DFT results

According to DFT (r2SCAN), Sc6NiZn5 (Immm) has a density of states within about 0.4 eV of the Fermi level of 0.675 states/eV per atom.
At the hybrid DFT (HSE06) level, RuGa2 (Fddd, #70) shows a longest distance from Ga to its first shell of neighbours of 2.779 Å.
According to WC, Cs2Sn2STe2 (C2/m, #12) has a calculated smallest direct gap of 0.654 eV.
At the SevenNet-l3i5 (machine-learned potential) level, Rb3CoH6 (Fm-3m) shows a lowest optical phonon at the zone centre (negative if imaginary) of 74.32 cm⁻¹.
According to DFT (PBEsol), CrAu5 (C2/m, #12) has a net moment of 0.0 μB per atom.
At the r2SCAN+SOC level, TiPt3Li2 (Cmmm, #65) shows an energy of formation of -0.8 eV per atom.
According to hybrid DFT (HSE06), NbCuAl (Imma, #74) (using the ZrCuAl cell parameters) has an elastic Debye temperature of 430.1 K.
At the SevenNet-l3i5 (machine-learned potential) level, ZrTaCoSi2 (I-4m2, #119) shows a bulk modulus of 162 GPa.
According to DFT (r2SCAN), ordered Hg0.375Cd0.625S0.875Se0.125 (P3m1, #156) has a hole mass (harmonic mean over directions) of 0.240 m_e.
At the PET-MAD-S 1.6 (machine-learned potential) level, Rh7Al (Fm-3m, #225) shows a shear modulus (Hill average) of 134.1 GPa, a Young's modulus (Hill average) of 338.4 GPa, an elastic constant C11 of 365.1 GPa, an elastic constant C12 of 173.0 GPa, an elastic constant C44 of 167.6 GPa and a Poisson's ratio (Hill average) of 0.262.
According to MACE-MPA-0 (machine-learned potential), Co2Pt3Ni2 (R3m) has a bulk modulus of 218 GPa.
According to PET-OMAD-S (machine-learned potential), LiTiRhGe (F-43m) (on the lattice of LiHfRhGe) has a longitudinal speed of sound in a polycrystal of 5.005 km/s, a transverse speed of sound in a polycrystal of 2.702 km/s and an elastic Debye temperature of 366.7 K.
At the DFT (PBEsol) level, ScCo2Ga4 (R-3m, #166) shows a density of states within about 0.2 eV of the Fermi level of 0.569 states/eV per atom, a shear modulus (Hill average) of 48.82 GPa, a Young's modulus (Hill average) of 130.3 GPa, an elastic constant C11 of 219.5 GPa, an elastic constant C12 of 116.6 GPa and an elastic constant C13 of 81.03 GPa.
According to hybrid DFT (HSE06), SnZrTiSe6 (Cm, #8) has a calculated smallest direct gap of 1.198 eV.
At the DFT (PBEsol) level, Ti8Cd (I4/mmm, #139) shows an energy of formation of 0.0 eV per atom.
According to DFT (r2SCAN), Sc4Ru3Pd (I4/mmm, #139) has a volume of 17 Å³ per atom.